DFT results

formula	symmetry	functional	G [GPa]	elastic modulus (E) [GPa]	ν	density [g/cc]	bulk modulus −V(∂P/∂V) [GPa]	universal anisotropy index (5G_V/G_R + K_V/K_R − 6)
Ag4La3Mg	P4/mmm	DFT-r2SCAN	10.9	30.6	0.41	7.09	53.8	1.1